a monoclinic Ti₄AlSb(110) slab (space group C2/m, No. 12) (13.6 Å film) was studied in DFT (r2SCAN), where its vacuum work function equals 2.99 eV.
a cubic V₃Mn(110) slab (space group Fm-3m, No. 225) (4.1 Å film) was studied in DFT (PBEsol), where its vacuum work function equals 4.65 eV.
The (10-10) surface of Ca2Pd6Ge3 (space group P-62m) (6.3 Å film) was studied in SOGGA, where its vacuum work function equals 3.40 eV.
Within hybrid DFT (HSE06), a (010)-oriented film of TaW₃ (about 9 Å thick ({110} on the underlying cubic axes), with Nb for the outermost Ta) is found to have a vacuum work function of 4.70 eV.
a tetragonal AgSn(100) slab (space group I4/m, No. 87) (15.9 Å film) was studied in GAM, where its vacuum work function equals 4.02 eV.
The (110) surface of Ta2Nb5 (space group I4/mmm) (4.6 Å film) was studied in N12, where its vacuum work function equals 4.21 eV.
Within rMS-RPBEl, a tetragonal YGeS(101) slab (space group P4/nmm, No. 129) (10.3 Å film) (remark: doubtful) is found to have a vacuum work function of 4.10 eV.
The (10-10) surface of YZr2N3 (space group P-3m1) (14.2 Å film) was studied in r2SCAN+SOC, where its vacuum work function equals 3.93 eV.
an orthorhombic Pd₃Se(110) slab (space group Cmcm, No. 63) (4.5 Å film) was studied in r2SCAN+SOC, where its vacuum work function equals 4.59 eV.
Within hybrid DFT (HSE06), a rhombohedral Mg₈Ag₆Sn(11-20) slab (space group R-3, No. 148) (8.0 Å film) is found to have a vacuum work function of 3.87 eV.
Within MVS, a (101)-oriented film of Ca₂ScPd₃ (about 10 Å thick (on the ordered crystal's own axes), with Sr for the outermost Ca) is found to have a vacuum work function of 2.90 eV.
a tetragonal Pt₂Ag₃(001) slab (space group P4₂/m, No. 84) (8.0 Å film) was studied in DFT (r2SCAN), where its vacuum work function equals 4.93 eV.
a tetragonal Ta₂Cr(001) slab (space group I4/mmm, No. 139) (4.8 Å film) was studied in HISS (remark: doubtful), where its vacuum work function equals 3.72 eV.
The (110) surface of Hf3Si (space group I-4) (7.6 Å film) was studied in MS-PBEl, where its vacuum work function equals 3.32 eV.
The (0001) surface of EuCd2Sb2 (space group P-3m1) (22.3 Å film) was studied in DFT (PBEsol), where its vacuum work function equals 3.79 eV.
A (001)-oriented film of Ti₂Nb (about 13 Å thick, with Hf for the outermost Ti) was studied in DFT (r2SCAN), where its vacuum work function equals 3.27 eV.
a tetragonal HfFeGe(001) slab (space group P4/nmm, No. 129) (12.4 Å film) was studied in DFT (PBEsol), where its vacuum work function equals 3.53 eV.
Within hybrid DFT (HSE06), a monoclinic Sr₂PtZn(100) slab (space group P2₁/m, No. 11) (11.5 Å film) is found to have a vacuum work function of 3.03 eV.
Within hybrid DFT (HSE06), a tetragonal MoCr₄(110) slab (space group I4/m, No. 87) (9.1 Å film) is found to have a vacuum work function of 3.84 eV.
Within DFT (r2SCAN), a (0001)-oriented film of MgAg₃ (about 7 Å thick) (remark: doubtful) is found to have a vacuum work function of 4.31 eV.
a monoclinic La₄AuBr₅(010) slab (space group C2/m, No. 12) (8.1 Å film) was studied in HSEsol, where its vacuum work function equals 2.93 eV.
a hexagonal Ag₃InGa₃(0001) slab (space group P6₃/mmc, No. 194) (4.7 Å film) was studied in SG4, where its vacuum work function equals 4.25 eV.
Within HSE03, a (110) film of Hf3RhCu2 (about 9 Å thick ({110} on the underlying cubic axes)) is found to have a vacuum work function of 3.96 eV.
Within HSE12s, a (110) film of Pt8Pd (about 12 Å thick ({100} on the underlying cubic axes)) is found to have a vacuum work function of 5.83 eV.